Simulation summary

At the GGA-PBEsol level, the Si_Al defect (site 3 of 5) in tetragonal Al7 Mg1 Sr2 (P-4m2) (1 in every 28 substituted) shows a substitutional energy of 0.18 eV. According to MEAM (force field), the (11-20) rhombohedral Fe2 Mn1 Ni1 surface (R-3m) (t_film = 3.6 Å) has a surface energy per unit area of 2.04 J/m². According to N12, S substituting for Br in Ba2F2BrI (P4mm) (1 in 4) (remark: doubtful: differences from other cells or methods may come from unequal k-meshes, smearings or other settings) has a maximum local spin moment of 0.517 Bohr magnetons. At the GGA-PBEsol level, the neutral Se_Te defect (4-fold site) in orthorhombic Ba1 Se1 Te1 (Imm2) (36-atom supercell, elemental reference states) (remark: doubtful: it relaxed to a cell whose proportions differ from the given one's by over 8%) shows a ΔEf of 0.14 eV. According to HSE12s, the (001) surface of Ti3Ge (Cmcm) (9.1 Å film) has a calculated bandgap of 0.00 eV. According to PET-MAD-S 1.6 (machine-learned potential), Pd substituting for Cu (site 2 of 3) in MoCu5 (P4/mmm) (1 in 45) has a substitutional energy of -0.41 eV. At the GGA-PBEsol level, P substituting for S (site 5 of 5) in MgZn7S5Se3 (P3m1) (1 in 15) shows a substitutional energy of 2.57 eV. According to r²SCAN, the neutral V_Si defect (site 3 of 4) in orthorhombic Ge5 Si4 Sn1 (Imm2) (cell size N_atoms = 30) has an average outward relaxation of the first-neighbor shell around the defect of -0.168 Å and a greatest distance moved by any host atom of 0.216 Å. According to GGA-PBEsol, the (11-20) rhombohedral In1 S1 Sc2 surface (R3m) (t_film = 5.3 Å) has a calculated bandgap of 0.00 eV. According to GGA-PBEsol, MgIn2CuAl3Ge2 (Amm2) has a R(589 nm) of 78.08 %, a refractive index n (λ = 589 nm) of 2.852, an extinction coefficient κ (λ = 589 nm) of 6.100, a refractive index n (λ = 193 nm) of 0.327 and an extinction coefficient κ (λ = 193 nm) of 2.165. At the GGA-PBEsol level, the Zn_In defect in orthorhombic Ge1 In2 Pd5 (Pbam) (1 in every 8 substituted) shows a DOS within ~0.4 eV of EF of 0.373 states/eV per atom. According to GGA-PBEsol, the Y_Ba defect in tetragonal BaO (barium oxide) (P4_2/mnm) (1 in every 16 substituted) (remark: doubtful) has a total magnetic moment per cell of 0.250 Bohr magnetons and a maximum local spin moment of 0.006 Bohr magnetons. At the r2SCAN+SOC level, Ba substituting for La in La2ScIr4Ga3 (C222) (1 in 6) shows a DOS within ~0.4 eV of EF of 0.514 states/eV per atom. According to r²SCAN, the Sn_Si defect in orthorhombic Mg1 Pt1 Si1 (Pnma) (1 in every 16 substituted) has a substitutional energy of 0.68 eV. At the r²SCAN level, Zr5Se4 (I4/m) shows a DOS within ~0.4 eV of EF of 0.620 states/eV per atom. According to GGA-PBEsol, Co4Pt5Cu (Cm) has a V/N of 13.1 Å3/atom.